{"formula": "hydroxylated m-HfO₂(1̄11) with 2.3 terminal and 2.3 bridging OH groups per nm²", "case": "band of the bend of OH bonded to two Hf (the 3rd highest in wavenumber of 3 such; one mode per cell) at the reacting site before the step O-H* + O-HfCl3* → (O)2HfCl2* + HCl (earlier: HfCl4 binds at O-H and loses Cl as HCl), 1.3 nm² per periodic cell", "xc": "r²SCAN+rVV10", "remark": "such values missed their lab check in r2SCAN+rVV10", "harmonic frequency [cm-1]": 780}
{"formula": "chlorine substituting for oxygen in amorphous InGaZnO₄ with a low density of 5.24 g/cm³", "xc": "HSE06 (relaxed in HSE06)", "remark": "a learned potential made the glass; not checked against measurements; only 4 of 8 sites gave a value; a lower hop is often missed; one hop doesn't show how mobile it is; the sites that gave a value needn't be typical", "spread (standard deviation) across sites of the lowest one-hop diffusion barrier of Cl, charge +1 [eV]": 0.93}
{"formula": "Cl on O's site in amorphous In-Zn oxide (In:Zn = 1:1)", "case": "mean over sites", "xc": "HSE06 + transition-state theory with r²SCAN prefactors", "remark": "a learned potential made the glass; not checked against measurements; a lower hop is often missed; one hop doesn't show how mobile it is", "log₁₀(k/s⁻¹) for the lowest-barrier Cl hop to another site, q = +1, 100 °C": -15.1, "log₁₀(k/s⁻¹) for the lowest-barrier Cl hop to another site, q = +1, 250 °C": -7.0, "log₁₀(k/s⁻¹) for the lowest-barrier Cl hop to another site, q = +1, 400 °C": -2.5}
{"formula": "a single Ag adatom on bare wurtzite ZnO(10-10)", "xc": "r²SCAN+rVV10", "remark": "the program warned about an electronic state", "nearest-neighbor O distance at the saddle point of the minimum-barrier hop [angstrom]": 2.42, "zTS − z_top(clean) for the lowest-barrier hop [angstrom]": 1.47, "Bader charge at the transition state for the most favourable hop [e]": 0.21, "abs(μ_spin) on the adatom (Hirshfeld, easiest-hop saddle) [μB]": 0.44}
{"formula": "amorphous InGaZnO_x (In/Ga/Zn molar ratio 1/3/6)", "case": "Ga atom (bonded to 4 O; 2.74 Å from the defect) at interstitial H (charge -1; as a hydroxyl; nearest metals Zn at 2.3 Å, Zn at 2.5 Å, Ga at 2.6 Å, Ga at 2.6 Å and Zn at 2.7 Å)", "xc": "LAK on r²SCAN geometries", "remark": "such values missed their lab check; a learned potential made the glass; it may ionize in a larger cell; metals trap two of the electrons, and in HSE06 such forms are almost never as stable as charge +1; the sign means little, as η is near 1", "⁷¹Ga quadrupole coupling C_Q (eQV_zz/h) [MHz]": -8.7}
{"formula": "4H-carborundum", "case": "interstitial F neighboring a Ti substitutional on Si, 4H polytype, charge 0, spin 1/2, on the quasi-cubic site of Si, about Cs symmetry, nucleus: F with 1 C at 1.43 Å and 1 Ti at 1.87 Å, part of the defect, 1.87 Å from the atom with the most spin", "xc": "DFT-HSE06", "remark": "this charge is never the stable one", "Voronoi atomic spin population ρ [electrons]": 0.018, "p contribution to the site's PAW-sphere spin magnetisation [electrons]": 0.001}
{"formula": "aluminium (Al)", "sg": "Fm3̄m, #225", "case": "randomly distributed substitutional Ti on Al sites, c = 12.0/100 per lattice site", "xc": "LDA on PBEsol geometries", "DOS at EF [states/(eV atom)]": 0.52}
{"formula": "alpha-cristobalite SiO₂ (101) surface carrying 4.9 × 10¹⁴ single silanols/cm²", "case": "band of the Si-O stretch of OH bonded to Si and Zr (one mode per cell) at the reacting site before the step Zr-O-H* + Hf(NMe2)4 → Zr-O-Hf(NMe2)3* + HNMe2 (earlier: ZrCl4 binds at O-H and loses Cl as HCl, then H2O replaces the grafted group's Cl with OH, releasing HCl (three times)), 1.6 nm² per periodic cell", "xc": "DFT-PBEsol", "avg. bond length (stretching bonds) [angstrom]": 1.675}
{"formula": "4-layer GaS with stacking sequence AbbA-BccB-CaaC-AccA", "case": "stacking sequence read from the bottom up, capital letters denote anions", "xc": "r²SCAN+rVV10", "a (constrained to the monolayer lattice constant aML) [angstrom]": 3.576}
{"formula": "germanium-I", "case": "substitutional P dopant neighboring a substitutional As dopant, spin magnetic moments of 1 and 0 μB in charge states +1 and 0, respectively, metastable in charge state 0", "xc": "HISS", "remark": "the pair isn't bound at some charges", "offset ΔQ of the potential energy curve minima for charge states +1 and 0 [amu^½ Å]": 2.48, "max. atomic displacement, +1/0 [angstrom]": 0.25}
{"formula": "F-covered Au(100) at a coverage of 11.9 F atoms/nm², starting from the clean surface", "case": "reaction F(g) → F(surface), 1.34 nm² slab cell", "xc": "rev-vdW-DF2//r²SCAN+rVV10", "remark": "r2SCAN+rVV10 missed its lab check; a rebuilt layer, which a real surface needn't reach", "ΔEr averaged over coverage from 0 to this value [eV]": -2.87}
{"formula": "monoclinic zirconium oxide", "case": "Y substitutional on Zr neighboring a La substitutional on Zr, charge 0, atom: O with 2 Zr at 2.00 to 2.12 Å and 1 La at 2.23 Å, 2.2 Å from the defect", "xc": "r²SCAN ΔSCF", "remark": "such values missed their lab check", "O 1s core-level shift relative to the same site in the perfect crystal [eV]": -0.28, "O 1s BE shift referenced to the mean over O sites in the pristine host [eV]": -0.50, "initial-state contribution to the O 1s core-level shift relative to the same site in the perfect crystal [eV]": -0.31, "final-state term of the O 1s CLS (referenced to the equivalent site in the defect-free bulk) [eV]": 0.03}
{"formula": "pristine (111) facet of Ag", "case": "ordered monolayer of the amine C8H19N (R-NH2 → RNH2*, R = octyl), grafting density 4.63 molecules/nm², 1 per simulation cell", "xc": "r²SCAN+rVV10 on rev-vdW-DF2 geometries", "remark": "not checked against measurements", "energy of reaction per attached molecule starting from the unfunctionalised substrate and the gas (negative if downhill) [eV]": -1.13, "Φ_bare [eV]": 4.53}
{"formula": "reaction CHC(O)CHCO* + O* → CC(O)CHCO* + OH* on the Rh(100) surface", "xc": "harmonic transition-state theory on RPBE//rev-vdW-DF2", "lg(kf/s⁻¹) at 200 °C, site-normalised, unit coverages": 3.2, "lg(kf/s⁻¹) at 300 °C, site-normalised, unit coverages": 4.8, "lg(kf/s⁻¹) at 400 °C, site-normalised, unit coverages": 6.0, "common logarithm of the rate constant of the back reaction in s⁻¹ per site, at 300 °C and unit coverages": 1.8}
{"formula": "wurtzite-structure GaN containing 16.7 at.% beryllium and 16.7 at.% silicon relative to total cations", "case": "0 GPa, one Ga₃₂Be₈Si₈N₄₈ quasirandom supercell, spatially uniform +P to −P switching through P6_3/mmc", "xc": "DFT-r2SCAN", "remark": "the same calculation in r2SCAN+rVV10 missed its lab check; real films switch at far lower fields", "homogeneous-switching coercive field from the path's steepest slope, forward [MV/cm]": 40.5, "intrinsic coercive field from max. dE/dP along the path, backward switching [MV/cm]": 41.9}
{"formula": "bare W(110)", "case": "Si atom (in Cl3Si; bonded to 3 Cl, and to 3 W of the surface) of the adsorbed product of the step SiCl4 → SiCl3* + Cl*, coverage 0.88 per nm²", "xc": "PBEsol ΔSCF on r²SCAN+rVV10 geometries", "remark": "its lab check passed, but had no case like this; the product may have lower forms", "Si 2p3/2 binding energy (referenced to the Fermi level, calibrated to one measured line) [eV]": 101.29}
{"formula": "2H-WS₂ (P63/mmc) doped on the S site to Se/(Se + S) = 6.25% (2.3×10²¹ cm⁻³)", "case": "layered bulk, periodic dopants (q = 0), undoped r2SCAN+rVV10 cell, w/o SOC", "xc": "TASK on r²SCAN+rVV10 geometries", "remark": "not checked against measurements", "change in VBM energy due to doping, with the host atom cores as reference [eV]": 0.004, "unfolded spectral weight of the valence band maximum [%]": 100, "Se character at the top of the valence band [%]": 1.5, "ΔE_CBM (doped minus undoped, host cores aligned) [eV]": -0.026, "Bloch spectral weight of the CB edge [%]": 96, "Se share of the CB edge [%]": 3.5}
{"formula": "MgZnO₂ (Pmc2₁) with 6.25% Si substitution for Zn (1.3×10²¹ cm⁻³)", "case": "ordered alloy, neutral dopants in a periodic supercell, undoped r2SCAN lattice parameters, without SOC", "xc": "LAK on r²SCAN geometries", "remark": "the same calculation in HSE06 missed its lab check", "absorption-edge blueshift of the pristine host in the rigid-band approximation (RBA) at equivalent electron doping [eV]": 1.577, "Drude effective mass of the dopant-free host with as many conduction electrons, modelled with rigid bands [m₀]": 0.596, "bare plasma energy for the same number of electrons in the rigid bands of the undoped host [eV]": 2.47}
{"formula": "reaction Al(EtCp)I* → Al(EtCp)* + I* on Al/Ir-terminated IrAl(110)", "xc": "harmonic transition-state theory on RPBE//rev-vdW-DF2", "remark": "an adsorbate's ring lies on the surface, and has nearly left its metal; the barrier may be far too high, as the path may not begin at the reactant's lowest pose; no saddle, as the path falls straight to the products", "lg(k_fwd/s⁻¹) at 200 °C": 13.0, "lg(k_fwd/s⁻¹) at 300 °C": 13.1, "lg(k_fwd/s⁻¹) at 400 °C": 13.1}
{"formula": "dissociation of adsorbed CH₃OH into CH₃O* and H* on Ru(0001) bearing 1.3 1,5-cyclooctadiene per nm²", "case": "1.59 nm² cell, cod: 1,5-cyclooctadiene", "xc": "rev-vdW-DF2", "remark": "not checked against measurements", "ΔE_rxn (species adsorbed separately) [eV]": -0.70}
{"formula": "reaction Sc(Me-amd)Cp2* → Sc(cyclo[CCHCHCHCH])(Me-amd)(Cp)* + H* on Al/Sc-terminated Al3Sc(111) precovered with 15.3 Al per nm²", "case": "2.03 nm² cell, Me-amd: N,N'-dimethylacetamidinate", "xc": "harmonic transition-state theory on rev-vdW-DF2", "remark": "this method missed its lab check on clean surfaces' barriers; the surface itself rearranges; the layer rearranges into a higher form than its reference, and a lower one may exist; the barrier may be too low, as DFT didn't follow the whole path; only an estimate, as no saddle converged; may be too fast, as any rise to the separated fragments isn't counted", "lg(k_fwd/s⁻¹) at 200 °C": 5.1, "lg(k_fwd/s⁻¹) at 300 °C": 6.1, "lg(k_fwd/s⁻¹) at 400 °C": 6.9, "log10 of the reactive sticking coefficient at 300 °C": -4.2}
{"formula": "MoF₆ on an otherwise clean Ni(111) surface", "case": "adsorbed without dissociation, 1.20/nm²", "xc": "r²SCAN+rVV10", "adsorbate net charge from Bader analysis [e]": -0.99, "Δφ upon adsorption [eV]": 0.96, "adsorbate magnetic moment, Hirshfeld spin analysis, magnitude [μB]": 1.11}
{"formula": "the reaction SiH3N(CH3)2* → SiH2N(CH3)2* + H* on Si-terminated CoSi2(111) precovered with 4.0 (Cp) per nm²", "case": "1.49 nm² cell", "xc": "harmonic transition-state theory on rev-vdW-DF2", "remark": "this method missed its lab check on clean surfaces' barriers; the layer has a lower arrangement that the search missed; the saddle has no imaginary mode on a rigid slab; the layer rearranges into a higher form than its reference, and a lower one may exist; may be too fast, as any rise to the separated fragments isn't counted", "log10(sr) at 300 °C, with sr the reactive sticking coefficient without blocking by the layer": -11.6}
{"formula": "Si₃N₄ on polar-face GaN", "case": "N atom (bonded to 4 Ga at 1.91 to 2.00 Å; 2.4 Å from the defect's centre; 3.2 Å into the GaN from the interface at the N face (000-1) of GaN) at interstitial H (charge -1; 4.6 Å into the GaN from the interface at the N face (000-1) of GaN) in a stack", "xc": "PBEsol ΔSCF on HSE06 geometries", "remark": "atoms' shifts narrowly missed their lab check; one small model of the interface", "N 1s chemical shift relative to the same atom in the absence of the defect [eV]": -0.82, "initial-state component of the N 1s CLS vs. the same atom in the defect-free cell [eV]": -0.78, "ΔEB^final(N 1s), screening term only, vs. the same atom without the defect [eV]": -0.04}